[r2SCAN] 14H-SiC (P3m1), (10-10) surface, ending in Si2C2 (out of Si5C5) over Si4C4 (out of Si5C5) and Si4C4: electron work function = 4.84 eV; vs expt.: SiC (6H, P63mc): work function = 4.7 eV (300 K, n-type)